First-principles data

crystal; space group; functional; result
rhombohedral NaN₃; -; DFT (PBEsol); elastic constant C44 -0.52 GPa
GaAl₂SbP₂; P3m1; DFT (PBEsol); "elastic constant C44 33.17 GPa; Poisson's ratio (Hill average) 0.274; Vickers hardness (empirical estimate) 5.568 GPa; longitudinal speed of sound in a polycrystal 5.667 km/s; transverse speed of sound in a polycrystal 3.162 km/s; elastic Debye temperature 368.2 K"